Simulation summary

the gas-phase ligand exchange SiCl4 + AlH3 → SiHCl3 + AlH2Cl by PBE0-D3(BJ)//ωB97X-D3(BJ) (remark: not checked against measurements) → enthalpy of the singlet transition state for step 2 of 2 relative to the separated reactants at 298 K -4.6 kJ/mol
gas-phase ligand exchange Rh(acac)3 + BH3 → RhH(acac)2 + BH2OC(CH3)(CHC(CH3)(O)), acac: acetylacetonate by PW6B95-D3(BJ)//ωB97X-D3(BJ) (remark: not checked against measurements) → enthalpy of the singlet transition state for step 1 of 2 relative to the separated reactants at 298 K -5.7 kJ/mol